Computed values

At the r2SCAN level, NbWMo$_{4}$ (#65) shows an elastic-constant Debye temperature T$_{D}$ of 427.1 K.
At the PBEsol level, Pt5Al3 (Cmmm) shows an elastic-constant Debye temperature T$_{D}$ of 321.7 K.
At the r2SCAN level, CaSrPBr (#160) shows an elastic-constant Debye temperature T$_{D}$ of 271.1 K.
At the PBEsol level, Ni$_{3}$Ag$_{3}$Ga$_{2}$ (#47) (in the unit cell of Ni$_{3}$Cu$_{3}$Ga$_{2}$) shows an elastic-constant Debye temperature T$_{D}$ of 438.5 K.
At the PBEsol level, LiTaO2 (P63/mmc) shows an elastic-constant Debye temperature T$_{D}$ of 538.2 K.
According to PBEsol, Cd3S2Te (Immm) has an elastic-constant Debye temperature T$_{D}$ of 258.1 K.
According to r2SCAN, Ni$_{8}$Sn$_{3}$ (#12) has an elastic-constant Debye temperature T$_{D}$ of 345.9 K.
According to HSE06, Mg$_{3}$ZnSTe$_{3}$ (#160) has an elastic-constant Debye temperature T$_{D}$ of 225.2 K.
At the r2SCAN level, MnRu$_{2}$Sb (#225) shows an elastic-constant Debye temperature T$_{D}$ of 430.8 K.
At the PBEsol level, V$_{15}$Co (#65) shows an elastic-constant Debye temperature T$_{D}$ of 337.8 K.
At the MACE-MPA-0 (machine-learned potential) level, YTaN$_{2}$O (#46) shows an elastic-constant Debye temperature T$_{D}$ of 500.7 K.
According to PBEsol, MgBeZn$_{2}$Se$_{4}$ (#121) has an elastic-constant Debye temperature T$_{D}$ of 294.0 K.
At the r2SCAN level, Ga$_{3}$Al$_{3}$P$_{4}$Sb$_{2}$ (#156) shows an elastic-constant Debye temperature T$_{D}$ of 388.6 K.
At the r2SCAN level, AuBi3O6 (P2/m) shows an elastic-constant Debye temperature T$_{D}$ of 237.3 K.
According to rev-vdW-DF2, L12 CrPt3 (Pm-3m) has an elastic-constant Debye temperature T$_{D}$ of 327.5 K.
According to r2SCAN, BeCo$_{2}$Si (#123) has an elastic-constant Debye temperature T$_{D}$ of 705.5 K.